First-principles data

crystal, case, theory, remark, result
(001)-oriented polar orthorhombic ZrO2 (space group Pca2_1) between short-circuited (111)-oriented platinum electrodes, "8 cation planes thick, fcc Pt strained to fit the film, abrupt single-domain model, polarization counted from cubic fluorite, planes counted from the interface that the polarization points away from", r²SCAN+rVV10, not checked against measurements; the electrode is strained by up to 5.3%; an electrode reconstructed, out-of-plane component of the cation–anion relative polar displacement for cation layer 2 0.30 angstrom; out-of-plane component of the cation–anion relative polar displacement for cation layer 3 0.31 angstrom; out-of-plane component of the cation–anion relative polar displacement for cation layer 4 0.31 angstrom; out-of-plane component of the cation–anion relative polar displacement for cation layer 5 0.31 angstrom; out-of-plane component of the cation–anion relative polar displacement for cation layer 6 0.32 angstrom; out-of-plane component of the cation–anion relative polar displacement for cation layer 7 0.34 angstrom
(001)-oriented polar orthorhombic Hf0.5Zr0.5O2 (space group Pca2_1) between short-circuited (110)-oriented molybdenum electrodes, "8 cation planes thick, ordered alloy, bcc Mo strained to fit the film, abrupt single-domain model, polarization counted from cubic fluorite, polarized from bottom to top, with one O vacancy between cation planes 5 and 6 from the bottom, on a site that is threefold in the bulk, one per 79 Å², neutral cell, planes counted from the interface that the polarization points away from", r²SCAN+rVV10, not checked against measurements; the defect is spread over several sites, out-of-plane component of the cation–anion relative polar displacement for cation layer 2 0.20 angstrom; out-of-plane component of the cation–anion relative polar displacement for cation layer 3 0.21 angstrom; out-of-plane component of the cation–anion relative polar displacement for cation layer 4 0.20 angstrom; out-of-plane component of the cation–anion relative polar displacement for cation layer 5 0.24 angstrom; out-of-plane component of the cation–anion relative polar displacement for cation layer 6 0.34 angstrom; out-of-plane component of the cation–anion relative polar displacement for cation layer 7 0.40 angstrom
(001)-oriented polar orthorhombic Hf0.5Zr0.5O2 (space group Pca2_1) between short-circuited (110)-oriented tungsten electrodes, "8 cation planes thick, ordered alloy, bcc W strained to fit the film, abrupt single-domain model, polarization counted from cubic fluorite, with La in place of all the outermost cations and 1/2 O removed for each outermost cation at its top interface, polarized toward the top interface, planes counted from the interface that the polarization points away from", r²SCAN+rVV10, not checked against measurements, out-of-plane component of the cation–anion relative polar displacement for cation layer 2 0.27 angstrom; out-of-plane component of the cation–anion relative polar displacement for cation layer 3 0.28 angstrom; out-of-plane component of the cation–anion relative polar displacement for cation layer 4 0.29 angstrom; out-of-plane component of the cation–anion relative polar displacement for cation layer 5 0.29 angstrom; out-of-plane component of the cation–anion relative polar displacement for cation layer 6 0.28 angstrom; out-of-plane component of the cation–anion relative polar displacement for cation layer 7 0.27 angstrom
ferroelectric orthorhombic (Pca2_1) HfO2(001) sandwiched between short-circuited Co-terminated CoSi2(001) electrodes, "8 cation planes thick, fluorite-type CoSi2 strained to fit the film, abrupt single-domain model, polarization counted from cubic fluorite, planes counted from the interface that the polarization points away from", r²SCAN+rVV10, not checked against measurements; the electrode is strained by up to 5.6%, out-of-plane component of the cation–anion relative polar displacement for cation layer 2 0.34 angstrom; out-of-plane component of the cation–anion relative polar displacement for cation layer 3 0.35 angstrom; out-of-plane component of the cation–anion relative polar displacement for cation layer 4 0.35 angstrom; out-of-plane component of the cation–anion relative polar displacement for cation layer 5 0.35 angstrom; out-of-plane component of the cation–anion relative polar displacement for cation layer 6 0.36 angstrom; out-of-plane component of the cation–anion relative polar displacement for cation layer 7 0.39 angstrom
zero-bias junction of FE HfO2(001) (Pca2_1) with Nb-terminated NbN(111) on both sides, "8 cation planes thick, rock-salt NbN strained to fit the film, abrupt single-domain model, polarization counted from cubic fluorite, planes counted from the interface that the polarization points away from", r²SCAN+rVV10, not checked against measurements, out-of-plane component of the cation–anion relative polar displacement for cation layer 2 0.30 angstrom; out-of-plane component of the cation–anion relative polar displacement for cation layer 3 0.31 angstrom; out-of-plane component of the cation–anion relative polar displacement for cation layer 4 0.32 angstrom; out-of-plane component of the cation–anion relative polar displacement for cation layer 5 0.32 angstrom; out-of-plane component of the cation–anion relative polar displacement for cation layer 6 0.32 angstrom; out-of-plane component of the cation–anion relative polar displacement for cation layer 7 0.32 angstrom
a shorted capacitor of polar (Pca21) HfO2 (001) between Ti-ended TiN(111) electrodes, "4 cation planes thick, rock-salt TiN strained to fit the film, abrupt single-domain model, polarization counted from cubic fluorite, planes counted from the interface that the polarization points away from", r²SCAN+rVV10, not checked against measurements, out-of-plane component of the cation–anion relative polar displacement for cation layer 2 0.28 angstrom; out-of-plane component of the cation–anion relative polar displacement for cation layer 3 0.29 angstrom
a shorted capacitor of polar (Pca21) Hf0.5Zr0.5O2 (001) between Ti-ended TiN(111) electrodes, "8 cation planes thick, ordered alloy, rock-salt TiN strained to fit the film, abrupt single-domain model, polarization counted from cubic fluorite, with 1/2 O removed for each outermost cation at its top interface, polarized toward the top interface, planes counted from the interface that the polarization points away from", r²SCAN+rVV10, not checked against measurements; the film became distorted at an interface, out-of-plane component of the cation–anion relative polar displacement for cation layer 2 0.26 angstrom; out-of-plane component of the cation–anion relative polar displacement for cation layer 3 0.27 angstrom; out-of-plane component of the cation–anion relative polar displacement for cation layer 4 0.27 angstrom; out-of-plane component of the cation–anion relative polar displacement for cation layer 5 0.27 angstrom; out-of-plane component of the cation–anion relative polar displacement for cation layer 6 0.27 angstrom; out-of-plane component of the cation–anion relative polar displacement for cation layer 7 0.18 angstrom
(001)-oriented polar orthorhombic Hf0.5Zr0.5O2 (space group Pca2_1) between short-circuited (110)-oriented aluminum electrodes, "8 cation planes thick, ordered alloy, fcc Al strained to fit the film, abrupt single-domain model, polarization counted from cubic fluorite, planes counted from the interface that the polarization points away from", r²SCAN+rVV10, not checked against measurements; the electrode is strained by up to 6.9%; an electrode reconstructed, out-of-plane component of the cation–anion relative polar displacement for cation layer 2 0.29 angstrom; out-of-plane component of the cation–anion relative polar displacement for cation layer 3 0.30 angstrom; out-of-plane component of the cation–anion relative polar displacement for cation layer 4 0.30 angstrom; out-of-plane component of the cation–anion relative polar displacement for cation layer 5 0.31 angstrom; out-of-plane component of the cation–anion relative polar displacement for cation layer 6 0.31 angstrom; out-of-plane component of the cation–anion relative polar displacement for cation layer 7 0.31 angstrom
(001)-oriented polar orthorhombic Hf0.5Zr0.5O2 (space group Pca2_1) between short-circuited (111)-oriented platinum electrodes, "8 cation planes thick, ordered alloy, fcc Pt strained to fit the film, abrupt single-domain model, polarization counted from cubic fluorite, planes counted from the interface that the polarization points away from", r²SCAN+rVV10, not checked against measurements; the electrode is strained by up to 5.7%; an electrode reconstructed, out-of-plane component of the cation–anion relative polar displacement for cation layer 2 0.30 angstrom; out-of-plane component of the cation–anion relative polar displacement for cation layer 3 0.31 angstrom; out-of-plane component of the cation–anion relative polar displacement for cation layer 4 0.31 angstrom; out-of-plane component of the cation–anion relative polar displacement for cation layer 5 0.31 angstrom; out-of-plane component of the cation–anion relative polar displacement for cation layer 6 0.32 angstrom; out-of-plane component of the cation–anion relative polar displacement for cation layer 7 0.34 angstrom
ferroelectric orthorhombic (Pca2_1) Hf0.5Zr0.5O2(001) sandwiched between short-circuited Co-terminated CoSi2(001) electrodes, "8 cation planes thick, ordered alloy, fluorite-type CoSi2 strained to fit the film, abrupt single-domain model, polarization counted from cubic fluorite, polarized from bottom to top, with one O vacancy in the outermost layer at the bottom interface, one per 53 Å², neutral cell, planes counted from the interface that the polarization points away from", r²SCAN+rVV10, not checked against measurements; the electrode is strained by up to 5.1%, out-of-plane component of the cation–anion relative polar displacement for cation layer 2 0.36 angstrom; out-of-plane component of the cation–anion relative polar displacement for cation layer 3 0.36 angstrom; out-of-plane component of the cation–anion relative polar displacement for cation layer 4 0.37 angstrom; out-of-plane component of the cation–anion relative polar displacement for cation layer 5 0.37 angstrom; out-of-plane component of the cation–anion relative polar displacement for cation layer 6 0.38 angstrom; out-of-plane component of the cation–anion relative polar displacement for cation layer 7 0.40 angstrom
(001)-oriented polar orthorhombic Hf0.5Zr0.5O2 (space group Pca2_1) between short-circuited (111)-oriented iridium electrodes, "8 cation planes thick, ordered alloy, fcc Ir strained to fit the film, abrupt single-domain model, polarization counted from cubic fluorite, planes counted from the interface that the polarization points away from", r²SCAN+rVV10, not checked against measurements; the electrode is strained by up to 6.7%, out-of-plane component of the cation–anion relative polar displacement for cation layer 2 0.29 angstrom; out-of-plane component of the cation–anion relative polar displacement for cation layer 3 0.30 angstrom; out-of-plane component of the cation–anion relative polar displacement for cation layer 4 0.31 angstrom; out-of-plane component of the cation–anion relative polar displacement for cation layer 5 0.31 angstrom; out-of-plane component of the cation–anion relative polar displacement for cation layer 6 0.32 angstrom; out-of-plane component of the cation–anion relative polar displacement for cation layer 7 0.34 angstrom